Calculated properties

HSE06 on r²SCAN geometries predicts that an O atom (bonded to 2 Ga and 1 Zn; 3.03 Å from the defect) at an O vacancy holding one H (charge -1; as H on metal; the missing O was bonded to 1 In, 1 Ga and 2 Zn; nearest metals Zn at 1.9 Å, Ga at 1.9 Å, In at 2.3 Å, Zn at 2.4 Å and Ga at 3.5 Å) in low-density non-crystalline InGaZnO₄ (mass density 5.53 g/cm³) (remark: such values missed their lab check; a learned potential made the glass; it may ionize in a larger cell; metals trap two of the electrons, and in HSE06 such forms are almost never as stable as charge +1) has a quadrupole coupling C_Q of ¹⁷O of 4.73 MHz.
HSE06 on r²SCAN geometries gives an O atom (bonded to 1 In, 1 Ga and 2 Zn; 2.89 Å from the defect) at interstitial H (charge +1; as a hydroxyl; nearest metals Zn at 2.4 Å, Zn at 2.6 Å, In at 2.7 Å, In at 2.9 Å and Zn at 3.0 Å) in amorphous In-Ga-Zn-O (In:Ga:Zn = 5:1:6) (remark: such values missed their lab check; a learned potential made the glass) a quadrupole coupling C_Q of ¹⁷O of -2.25 MHz.
DFT-r2SCAN predicts that an O atom (bonded to 2 Ga and 1 Zn; 3.62 Å from the defect) at an O vacancy (charge +2; the missing O was bonded to 2 Ga and 2 Zn; nearest metals Ga at 2.5 Å, Zn at 2.6 Å, Zn at 3.0 Å, Ga at 3.1 Å and Zn at 3.1 Å) in amorphous Ga-Zn-O with Ga:Zn = 1:1 (remark: such values missed their lab check; a learned potential made the glass) has a quadrupole coupling C_Q of ¹⁷O of 6.88 MHz and a field-gradient asymmetry η of 0.48.